First-principles data

At the r2SCAN meta-GGA level, YNi₅P₃ (space group Cmcm) shows a formation enthalpy of -0.8 eV atom⁻¹.

According to DFT (PBE), Co (space group P6₃/mmc) has a formation enthalpy of 0.0 eV atom⁻¹. When Co (face-centered cubic, Fm-3m) is measured, the formation enthalpy is 0.11 kcal/mol (298 K, relative to hexagonal Co).

At the HSE06 hybrid DFT level, CaTaF7 (space group Cmcm) shows a formation enthalpy of -3.6 eV atom⁻¹.

According to r2SCAN+rVV10, La₂I₃ (space group P3̄m1) has a formation enthalpy of -1.4 eV atom⁻¹.